Task: estimate the HSE06 result for nitrogen on the oxygen site near the SiO₂/Si₃N₄ interface (site in the amorphous SiO₂ film, 0.3 Å off interface 2, CN = 2 (Si)) (remark: one site in one model; shallow levels aren't counted).
Answer: stable charge state q at EF = EV (amorphous Si₃N₄) 0.00 e and stable charge state at the CBM of amorphous Si₃N₄ -1 e